First-principles data

Formula, Symmetry, Case, Method, Remark, Result
Co(0001) (clean surface), -, "ordered monolayer of the phosphonic acid C10H6F17O3P (R-PO(OH)2 → RPO3* + H2, R = 1H,1H,2H,2H-perfluorodecyl), 3.81 molecules per nm², 2 per cell", r2SCAN+rVV10 on rev-vdW-DF2 geometries, this kind of calculation missed its lab check; such changes were mostly too negative, change in work function on coating 0.65 eV
AlN, -, "Fe_Al defect, charge 0, spin 5/2, about C3v symmetry, nucleus: Al with 4 N at 1.88 to 1.90 Å, 3.12 Å from the atom with the most spin, mean of 9 alike", HSE06, the isotropic part lacks core polarization, isotropic ²⁷Al hyperfine coupling a 2.79 MHz; axial ²⁷Al hyperfine coupling b (A∥ = a + 2b) 0.71 MHz
elementary step *Zn(acac) → *Zn + *acac over Pt(111), -, acac: acetylacetonate, r2SCAN+rVV10//rev-vdW-DF2, the same calculation in rev-vdW-DF2 missed its lab check, activation barrier from the adsorbed reactant 1.18 eV
RuSi, Pm-3m, "Re solute, rich limits set by the pure elements or spontaneous vacancies, ignoring other compounds", optB86b-vdW on r2SCAN geometries, the same calculation in r2SCAN missed its lab check, "equilibrium activation energy of diffusion by Ru vacancies, from its most stable site (Ru-rich) 5.59 eV; equilibrium activation energy of diffusion by Ru vacancies, from its most stable site (Si-rich) 4.99 eV"
amorphous GeSe, -, "reaction Ge-Ge + HCl → Ge-Cl + H-Ge of one molecule with one Ge-Ge bond, at one 2.58 Å bond picked for a low transition state, with the attacked Ge bonded to 3 Se and 1 Ge, and the leaving Ge to 1 Se and 2 Ge at angles of 93° and 97° to the bond", r2SCAN on r2SCAN+rVV10 geometries, the same calculation in r2SCAN+rVV10 missed its lab check on reaction energies; a learned potential made the glass; the attacked bond doesn't fully break, "reaction energy (from the free gas and the empty glass, negative if favourable) 0.51 eV"
first transition state in the aqueous cleavage of the Si-Si bond of SiHF2-SiH3 (a cluster model of silicon) by HF2⁻ with NH4⁺, -, "3 further explicit waters, etchant at 1 mol/L, its parts already together, associative path; at this point: Si-F forms", B3LYP-D4/C-PCM, -, Si-Si distance (bond to the leaving group) 2.338 Å; magnitude of the imaginary frequency 57 cm-1; Si-F distance (forming bond) 2.244 Å; angle between the forming bond and the bond to the leaving group 80 degrees
reaction RhCp(CO)2* → Rh(CO)2* + (Cp)* on Rh(211) precovered with 1.7 (Cp) per nm², -, 1.78 nm² cell, r2SCAN+rVV10//rev-vdW-DF2, "the same calculation in rev-vdW-DF2 missed its lab check on clean surfaces' barriers; the layer rearranges into a higher form than its reference, and a lower one may exist; the search may have missed a lower arrangement of the layer; the slab's lower magnetic state isn't used", energy of the transition state relative to the gas-phase reactant -4.30 eV
baddeleyite (ZrO2), -, "Ta_Zr–H_i, charge -1, C1 symmetry, local vibrational mode: the highest of 3, mainly a stretch of Ta-H", r2SCAN, -, share of the mode's kinetic energy (on the defect's H) 0.99
t-HfO2, -, Gd_Hf defect, r2SCAN, -, displacement of the Gd atom from the lattice site (charge +1) 0.11 Å
first transition state (TS1) along the pathway by which H2SO4 breaks the Zr–O bond of Zr(OH)3-OZr(OH)3 (a cluster representing ZrO2) in water, -, "3 further explicit waters, etchant at 1 mol/L, its parts already together, a path on which the metal first binds the new group; at this point: Zr-O forms", ωB97M-V/SMD//B3LYP-D4, -, Zr-O Wiberg bond order (bond to the leaving group) 1.04
"MoSi2 (C11b), (114)[1-10] symmetric tilt GB, As on Si site", -, one solute atom per 0.81 nm², RPBE, not checked against measurements, segregation energy from a substitutional site in bulk MoSi2 (negative if bound) (most stable site) -0.47 eV
Ge, -, "N_Ge–O_i, at the measured lattice, charge 0, C1 symmetry, local vibrational mode: the 4th highest of 4", r2SCAN, the cell may be too small, share of the mode's kinetic energy (on the defect's O) 0.54; share of the mode's kinetic energy (on a Ge 1.76 Å from the defect's O) 0.21; share of the mode's kinetic energy (on a Ge 1.80 Å from the defect's O) 0.21; share of the mode's kinetic energy (on the defect's N) 0.03; angle of the motion from a ⟨111⟩ direction (for the defect's O) 17 degrees
"AlN with dual cation substitution by Be (25%) and Ti (25%) in the layered-hexagonal (h-BN-type) phase, layers held planar", -, "stress-free, one quasi-random Al24Be12Ti12N48 cell", PBEsol, not checked against measurements, energy relative to the wurtzite phase 73.6 meV per formula unit
CaF2, Fm-3m, "Au_i defect, in the lowest form on its migration path", r2SCAN, not checked against measurements, "isotropic principal value of the elastic dipole (positive if it expands the crystal) (charge +1, Fermi level at the valence band top) 11.7 eV"
AlTa2C, P63/mmc, Sb_Al defect, RPBE on r2SCAN geometries, not checked against measurements, solution energy (against bulk Sb and bulk Al) 1.04 eV
amorphous In-Zn oxide (In:Zn = 5:1), -, "O atom (bonded to 3 In and 1 Zn at 1.97 to 2.29 Å), defect-free, quenched sample 5", r2SCAN, such values missed their lab check; a learned potential made the glass, quadrupole coupling C_Q of ¹⁷O 0.90 MHz; field-gradient asymmetry η 0.81
the gas-phase protolysis Hf(CH3O)4 + HBr → Hf(CH3O)3Br + CH3OH, -, -, PBE0-D3(BJ)//ωB97X-D3(BJ), the same calculation in ωB97M-V missed its lab check on transition metals' reaction enthalpies, reaction enthalpy at 298 K -42.9 kJ/mol
sinoite (Si2N2O), -, "Ni_Si defect, charge -2, spin 1, about C1 symmetry, nucleus: Si with 1 O at 1.64 Å and 3 N at 1.65 to 1.76 Å, 3.16 Å from the atom with the most spin", HSE06, the isotropic part lacks core polarization, isotropic ²⁹Si hyperfine coupling a 2.15 MHz; axial ²⁹Si hyperfine coupling b (A∥ = a + 2b) 0.35 MHz
CH2NH2 adsorbed on Al-terminated D023-ZrAl3(110), -, -, optB88-vdW//rev-vdW-DF2, the same calculation in rev-vdW-DF2 missed its lab check, "formation energy (against CH4(g), NH3(g) and H2(g)) 0.02 eV"
the aqueous equilibrium [Ru(C3H2O4)(H2O)4] + H2O ⇌ [Ru(C3H2O4)(OH)(H2O)4]⁻ + H⁺, -, "ligand, in any protonation state: malonate", r2SCAN-D4/SMD//B3LYP-D4 with no outer waters and a literature proton hydration energy, the same calculation in ωB97M-V/SMD missed its lab check; the method's mean absolute error on like measurements is 4.0 log units, pKa at 25 °C 15.2
third transition state in the aqueous cleavage of the Si-N bond of Si(OH)3-NHSiH3 (a cluster model of silicon nitride) by F⁻, -, "4 further explicit waters, etchant at 1 mol/L, associative path; at this point: H transfer", ωB97M-V/SMD//B3LYP-D4, -, Si-N Wiberg bond order (bond to the leaving group) 0.35; intrinsic atomic orbital charge on the central Si 1.88 e; intrinsic atomic orbital charge on the leaving N -0.94 e
carbon-bridged OSG (SiCOH) with bridging CH2:O = 1:3 (model Si32C16O48H32), -, "reaction Si-O + CH3OH → Si-OCH3 + H-O of one molecule with one Si-O bond, lowest found in a search over such bonds", r2SCAN+rVV10, "barely checked against measurements; the glass is a bond-switching model; probably about 0.2 eV too low, to judge by coupled cluster on molecules", transition-state energy (relative to the free gas and the empty glass) 0.78 eV
"Zr(NEtMe)4 adsorbed on hydroxylated bixbyite Y2O3(111), with 3.1 bridging OH per nm²", -, "coverage 0.52 per nm², intact", HSE06-D3//r2SCAN+rVV10, not checked against measurements, adsorption energy (negative if bound) -2.52 eV
wet-etch step in which aqueous F⁻ together with NH4⁺ breaks the Ge-Si bond of Ge(SiH3)2(OH)-SiH3 (cluster model for SiGe), -, "3 further explicit waters, etchant at 1 mol/L, its parts already together, direct path with no adduct", r2SCAN-D4/SMD//B3LYP-D4, "this method missed its lab check; rough, as its top isn't a saddle; ωB97M-V's barriers for Ge and SiGe are far above those from measured etch rates", "Gibbs energy barrier at 25 °C (largest rise from the reactants or any minimum reached first) 147.0 kJ/mol; log10 of the Eyring rate per bond in s⁻¹ (25 °C, 1 mol/L of preassociated etchant) -13.0"
polar orthorhombic (Pca21) HfO2 with S on 3.12% of the anion sites, -, "stress-free, Hf32O62S2 cell", r2SCAN+rVV10, not checked against measurements, lattice constant a 5.262 Å; lattice constant b 5.054 Å; lattice constant c 5.057 Å
zircon-type HfSiO4, -, "Co_Hf defect, charge -2, spin 3/2, about Cs symmetry, nucleus: O with 1 Si at 1.60 Å and 1 Hf at 2.03 Å, 2.33 Å from the atom with the most spin, mean of 2 alike", PBEsol on HSE06 geometries, -, isotropic ¹⁷O hyperfine coupling a -7.20 MHz; axial ¹⁷O hyperfine coupling b (A∥ = a + 2b) -2.62 MHz; quadrupole coupling eQVzz/h of ¹⁷O -2.90 MHz; net spin on the atom (in its Voronoi cell) 0.040 electrons
"amorphous SiO2 of ordinary density, built by bond switching", -, "reaction Si-O + H2 → Si-H + H-O of one molecule with one Si-O bond, at one 1.64 Å bond picked for a low transition state, with the attacked Si bonded to 4 O, and the leaving O to 2 Si at an angle of 129° to the bond, at the transition state", r2SCAN+rVV10, the glass is a bond-switching model, imaginary wavenumber with the rest of the glass held still 1100 cm-1; distance from the attacked Si to the leaving O 1.84 Å; distance from the attacked Si to the molecule's attacking H 1.65 Å; distance from the molecule's attacking H to the transferred H 1.15 Å; distance from the leaving O to the transferred H 1.13 Å
TiB2, P6/mmm, "bound N–vacancy pair, with the vacancy on the Ti site,", PBEsol on rescaled r2SCAN geometries, not checked against measurements, log10 of the vacancies per host atom needed to trap half of the N (100 °C) -29.5; log10 of the vacancies per host atom needed to trap half of the N (400 °C) -16.8; log10 of the vacancies per host atom needed to trap half of the N (800 °C) -10.8
(2×1)-reconstructed Si(100) surface with each dimer atom capped by a single H, -, "band of the rock of CH3 bonded to C (the lower in wavenumber of 2 such; 2 modes per cell) at the reacting site after the step Si-H* + Hf(MeCp)2Me(OMe) → Si-Hf(MeCp)2(OMe)* + CH4, 1.2 nm² cell", PBEsol, "not checked against measurements; the product may have lower forms; rough, from few k-points", "infrared intensity (per cell, summed over both in-plane directions) 0.4 km/mol"
initially clean α-Al2O3(1-102) after 1:2 replacement of oxygen by bromine (1.6 O nm⁻² replaced), -, 1.22 nm² cell, r2SCAN+rVV10, "a rebuilt layer, which a real surface needn't reach", highest occupied level of the slab's upper half (relative to vacuum) -7.18 eV; lowest unoccupied level of the slab's upper half (relative to vacuum) -2.39 eV
bare (111)-oriented Ir, -, "band of the bend of CH bonded to two C and Ru (mixed with the C-C stretch of CH bonded to two C and Ru; twist of CH2 bonded to two C; the 2nd highest in wavenumber of 5 such; 4 modes per cell) at the reacting site after the step Ru(EtCp)2 → C14H17Ru* + H* (Ru(EtCp)2 dissociates at a C-H bond of an ethyl's CH3), 1.0 nm² cell", rev-vdW-DF2, not checked against measurements; the product may have lower forms, "infrared intensity (per cell, field normal to the surface) 1.2 km/mol"
Re_3 cluster on monolayer MoS2, -, "lowest form found, unreacted with the surface", r2SCAN+rVV10, this method missed its lab check; the intact adatom is only metastable; rests on an intact structure that is metastable against reacting with the surface, binding energy per atom against isolated adatoms (positive if bound) 2.15 eV